zinc-blende SZn, shear strain of +2.25% between the [110] and [001] directions
functional: DFT-LDA
elastic strain energy: 1.528 meV per atom
σ$_{shear}$: 1.158 GPa

Al$_2$Ru in I4/mmm, uniaxially strained by +1.5% along [001]
functional: AM05+SOC
elastic strain energy: 2.035 meV per atom
longitudinal stress in uniaxial tension (+) or compression (−): 3.164 GPa

ordered Mg$_{0.4}$Cd$_{0.4}$Hg$_{0.2}$Te in R3m, under biaxial strain of -3.6% in the (0001) plane, other dimensions fixed
functional: r²SCAN
elastic strain energy: 27.78 meV per atom
average in-plane stress (σ$_{xx}$ + σ$_{yy}$)/2 (tensile > 0): -3.834 GPa

GeO$_6$Se$_2$ in P2$_1$/c, biaxially strained by +1% in the (100) plane
functional: r²SCAN
elastic strain energy: 0.690 meV per atom
average in-plane stress (σ$_{xx}$ + σ$_{yy}$)/2 (tensile > 0): 0.771 GPa